At the PET-OMat-S (machine-learned potential) level, the (010) surface plane of monoclinic PdNiGeSi (P2_1/m, no. 11) (5.1 Å film) shows a surface energy of 1.18 J/m^2.
At the GGA-PBEsol level, the (100) surface of WFeCo2P2 (Pmn21) (5.4 Å film) shows a surface energy of 2.55 J/m^2.
At the PET-MAD-S 1.6 (machine-learned potential) level, the (10-10) surface plane of alpha-Ta2C (13.5 Å film) shows a surface energy of 3.80 J/m^2.
At the MEAM (force field) level, the (110) surface of FeCo3 (P4/mmm) (7.1 Å film) shows a surface energy of 2.25 J/m^2.
At the LDA (VWN) level, the (001) surface of WMo2 (Fmmm) (13.3 Å film) (remark: doubtful: it includes the strain energy of another functional's geometry) shows a surface energy of 3.26 J/m^2.
According to GGA-PBE, the (311) surface plane of gamma-Ni (5.2 Å film) (remark: doubtful: it includes the strain energy of another functional's geometry) has a surface energy of 2.81 J/m^2. Measurements on Ni (Fm-3m) find a mean surface energy of 2.28 J/m² (solid-vapor surface).
According to RPBE, the (11-20) surface plane of rhombohedral perovskite LaGaO3 (11.2 Å film) (remark: doubtful: it includes the strain energy of another functional's geometry) has a surface energy of 0.84 J/m^2.
According to GGA-PBE, the (11-20) surface plane of rhombohedral ZnHfO3 (R3c, no. 161) (7.9 Å film) (remark: doubtful: it includes the strain energy of another functional's geometry) has a surface energy of 1.30 J/m^2.
At the GGA-PBEsol level, the (100) surface plane of monoclinic WGeSn (C2/m, no. 12) (4.3 Å film) shows a surface energy of 1.32 J/m^2.
At the GGA-PBEsol level, the (001) surface plane of orthorhombic TiNiGe (Pnma, no. 62) (7.1 Å film) shows a surface energy of 2.59 J/m^2.
According to r²SCAN, the (0001) surface of C40 CrSi2 (P6222) (10.6 Å film) (remark: doubtful: it includes the strain energy of another functional's geometry) has a surface energy of 2.01 J/m^2.
According to GGA-PBE, the (001) surface plane of orthorhombic TaSi2 (Fddd, no. 70) (8.7 Å film) has a surface energy of 2.27 J/m^2.
At the SevenNet-0 (machine-learned potential) level, the (010) surface plane of orthorhombic Ta2VC3 (Immm, no. 71) (6.5 Å film) shows a surface energy of 1.63 J/m^2.
According to GGA-PBE, the (100) surface plane of tetragonal PtCuAl4 (I422, no. 97) (6.1 Å film) (remark: doubtful: it includes the strain energy of another functional's geometry) has a surface energy of 1.49 J/m^2.
At the WC level, the (110) surface plane of tetragonal NiCuAl2 (P4/mmm, no. 123) (4.1 Å film) (remark: doubtful: it includes the strain energy of another functional's geometry) shows a surface energy of 1.51 J/m^2.
At the SevenNet-0 (machine-learned potential) level, the (11-20) surface plane of hexagonal NiCu (P-6m2, no. 187) (6.2 Å film) shows a surface energy of 1.70 J/m^2.
At the r²SCAN level, the (11-20) surface of CaZn2P2 (P-3m1) (6.0 Å film) shows a surface energy of 0.91 J/m^2.
At the SevenNet-l3i5 (machine-learned potential) level, the (010) surface plane of monoclinic InSn (C2/m, no. 12) (4.9 Å film) shows a surface energy of 0.30 J/m^2.
According to r²SCAN, the (110) surface plane of cubic HfW (Pm-3m, no. 221) (9.3 Å film) (remark: doubtful: it includes the strain energy of another functional's geometry) has a surface energy of 2.25 J/m^2.
At the r²SCAN+SOC level, the (100) surface plane of orthorhombic W2MoGe2Si4 (Fmm2, no. 42) (9.2 Å film) (remark: doubtful: it includes the strain energy of another functional's geometry) shows a surface energy of 2.13 J/m^2.
At the r²SCAN+rVV10 level, the (110) surface plane of CsCl-type ScAg (12.0 Å film) (remark: doubtful: it includes the strain energy of another functional's geometry) shows a surface energy of 1.41 J/m^2.
At the vdW-DF-cx level, the (110) surface plane of cubic NaI (Fm-3m, no. 225) (11.3 Å film) shows a surface energy of 0.31 J/m^2.
At the PET-OMat-S (machine-learned potential) level, the (100) surface plane of orthorhombic FeCoB2 (Pmn2_1, no. 31) (7.5 Å film) shows a surface energy of 2.98 J/m^2.
According to PET-MAD-S 1.6 (machine-learned potential), the (11-20) surface plane of trigonal Zn4SSe2Te (P3m1, no. 156) (6.1 Å film) has a surface energy of 0.36 J/m^2.
At the PBE+D3 level, the (0001) surface of β-Si3N4 (P63/m) (4.4 Å film) (remark: doubtful: it includes the strain energy of another functional's geometry) shows a surface energy of 3.03 J/m^2. As measured, Si3N4 (phase not stated) has a mean surface energy of 1.8 J/m² (powder, clean, not oxidised).
According to r²SCAN, the (100) surface of alpha-cristobalite SiO2 (P41212) (7.6 Å film) has a surface energy of 0.65 J/m^2. When SiO2 (phase not stated) is measured, the mean surface energy is 0.307 J/m² (silica).
At the PBEsol+D3 level, the (100) surface plane of rutile MgF2 (4.7 Å film) shows a surface energy of 1.00 J/m^2.
According to GGA-PBEsol, the (100) surface plane of alpha-TiPt (9.1 Å film) (remark: doubtful: the cells may differ in a second way, such as a distortion that only some of them made, so their differences needn't come from the stated change) has a surface energy of 2.14 J/m^2.
At the GGA-PBEsol level, the (11-20) surface plane of rhombohedral InGaMgO4 (R3m, no. 160) (5.0 Å film) shows a surface energy of 1.26 J/m^2.
According to DFT-LDA, the (11-20) surface of Ni2PAs (P-6m2) (7.0 Å film) (remark: doubtful: it includes the strain energy of another functional's geometry) has a surface energy of 0.94 J/m^2.
At the r²SCAN level, the (11-20) surface plane of rhombohedral NiZnSe2 (R-3m, no. 166) (7.2 Å film) shows a surface energy of 0.63 J/m^2.
According to DFT-LDA, the (100) surface plane of orthorhombic ZrTiSi2 (Pmn2_1, no. 31) (3.7 Å film) (remark: doubtful: it includes the strain energy of another functional's geometry) has a surface energy of 2.23 J/m^2.